Simulation summary

compound & symmetry & system & theory & mean nearest-neighbour distance [Å] & slab thickness d between the centres of the outermost atoms [Å] & min. internuclear distance [Å] \\
\hline
In2Cu2Sn & C2/c & (001) surface, 8.6 Å film & PBEsol & 2.536 & 7.697 & 2.369 \\